When a Si atom (bonded to 4 O at 1.59 to 1.64 Å; 4.0 Å from the defect's centre; 2.2 Å into the amorphous SiO2 from the interface) at an O dangling bond (backed by one Si) (charge 0; spin moment 1 μB; 4.2 Å into the amorphous SiO2 from the interface) in a stack of SiO2 on Si(111) is calculated with hybrid DFT (HSE06) (remark: one small model of the interface; atoms move off their sites; the defect has rebonded away from its first site), the ground-state intrinsic atomic orbital (IAO) charge on the silicon atom is 1.84 e.